First-principles data

According to LAK on r2SCAN geometries, heavily Si-doped InN (P6₃mc) at a doping level of 8.9×10²⁰ cm⁻³ (2.78% of In replaced) (periodic array of neutral dopants, at the undoped r2SCAN lattice, no spin-orbit coupling) (remark: not checked against measurements) has an E_V(doped) − E_V(undoped) with the host cores aligned of -0.026 eV, a Bloch character retained by the valence band edge of 89 %, a Si-projected weight of the valence-band edge of 0.1 %, a change in CBM energy due to doping, with the host atom cores as reference of -0.056 eV, a retained spectral weight at the conduction band minimum (CBM) of 98 % and a silicon character of the conduction band edge of 0.9 %.
According to r2SCAN, the P63mc phase of ZnO incorporating 1.2×10²¹ Ge atoms per cm³ in place of 2.78% of its Zn atoms (periodic array of neutral dopants, at the undoped r2SCAN lattice, site symmetry 3m, no spin-orbit coupling) (remark: not checked against measurements; another form is close in energy, and other methods may prefer it) has an E_V(doped) − E_V(undoped) with the host cores aligned of -0.019 eV, a Bloch character retained by the valence band edge of 86 %, a Ge-projected weight of the valence-band edge of 0.0 %, a change in CBM energy due to doping, with the host atom cores as reference of -0.208 eV, a retained spectral weight at the conduction band minimum (CBM) of 95 % and a germanium character of the conduction band edge of 3.7 %.